First-principles data

F on O's site in amorphous InGaZnO4 (cooled at 3 K/ps), at an O site originally bonded to Ga at 1.84 Å, In at 2.06 Å, In at 2.12 Å by DD-PBE0 (remark: a learned potential made the glass; not checked against measurements; one site in one model) -> O vacancy filling energy relative to ½F2 (q = 0 empty, q = +1 filled, EF at the CBM, negative if exothermic) -3.87 eV, O vacancy filling energy relative to ½F2 (q = +2 empty, q = +1 filled, EF at the CBM, negative if exothermic) -4.81 eV